Within DFT-r2SCAN, BaHfSnTe5 [I4/mmm] is found to have a mean atomic volume of 34.1 A^3/atom.

Within DFT-r2SCAN, FeHf2ZrN5 [P63/mmc, hexagonal] is found to have an E_f of -1.27 eV/atom.

Within r2SCAN+rVV10, Al2C [P63/mmc] (no spin) is found to have a ρ of 2.79 g/cc and an E_coh per atom of 5.14 eV/atom.

Within DFT-r2SCAN, CoInSn2 [Immm, orthorhombic] is found to have an E_f of 0.10 eV/atom.

The (10-10) surface of ZrTiCrMn3 [P63mc] was studied in DFT-r2SCAN, where its E_vac − E_F equals 3.86 eV.

Within r2SCANh, Cs3Bi2Cu3S6 [C2/m, monoclinic] is found to have a mean atomic volume of 27.9 A^3/atom.

Within DFT-r2SCAN, FrRbKAs [F-43m, cubic] is found to have a bulk elastic modulus of 15 GPa.

Within DFT-r2SCAN, Hf2Ag3B3 [C2/c] is found to have a ρ of 10.90 g/cc, an energy above the convex hull of competing phases of 52 meV per atom, an E_coh per atom of 5.55 eV/atom and an electronic density of states at the Fermi level N(E_F) of 0.22 per eV per atom.

MgRu [P4/nmm, tetragonal] was studied in DFT-r2SCAN, where its magnetic moment equals 0.00 μB/atom.

CrVF7 [P-1, triclinic] was studied in r2SCAN+U+rVV10, where its E_f equals -2.96 eV/atom.

MgMnScO4 [Cm] was studied in r2SCAN+U, where its E_f equals -2.97 eV/atom.

Within DFT-r2SCAN, Sc6Ni12Cu6Ga14Ge [Pm-3, cubic] is found to have an E_f of -0.50 eV/atom.

InTaF8 [P-1, triclinic] was studied in r2SCAN+rVV10, where its E_f equals -3.21 eV/atom.

Nb12Mn3Sn [Fm-3, cubic] (double counting: fixed, bands: r2scan, kelvin: 600) was studied in r2SCAN+DMFT at 600 K with a fixed double counting, where its proportion of states on the magnetic ions at the poorer edge of the DMFT band gap, defined as 0 if the gap is absent or set by a broad band equals 0.00 %.

Ca3CuOsO6 [R-3c, rhombohedral] was studied in r2SCAN+U, where its bulk elastic modulus equals 117 GPa.

Within r2SCAN+rVV10, PbSnS2 [R-3m] is found to have an E_f of -0.55 eV/atom.

Within r2SCAN+U, Mn2Zr5O12 [P-1, triclinic] is found to have an E_f of -3.41 eV/atom.

Within DFT-r2SCAN, Ba3Sc2V2P2O5 [I4/mmm, tetragonal] is found to have a calculated minimum direct band gap of 0.23 eV and a calculated band gap including spin-orbit coupling of 0.19 eV.

HfNi4As4 [Pm, monoclinic] was studied in r2SCAN+rVV10, where its E_f equals -0.42 eV/atom.

the (350) Fr2PtSb2 surface [Cmcm, orthorhombic] was studied in DFT-r2SCAN, where its specific surface energy equals 0.19 J m⁻².

Within r2SCAN+rVV10, thallium gallium selenide [C2/c, monoclinic] is found to have a first-step gravimetric O2 capacity of 5.6 %.

BaCoZnAs2 [I-4m2, tetragonal] was studied in DFT-PBEsol (remark: the magnetic order is undecided), where its magnetic moment equals 0.00 μB/atom.

Within r2SCAN+U, Hf2TiO5 [P-1, triclinic] is found to have a maximum atomic magnetic moment μ_max of 1.26 Bohr magnetons, a magnetization of 0.00 T and a lowest energy among non-FM spin configurations, referenced to FM of -21 meV per magnetic atom.

Within DFT-r2SCAN, YSc3O6 [P21/m, monoclinic] is found to have a magnetic moment of 0.00 μB/atom.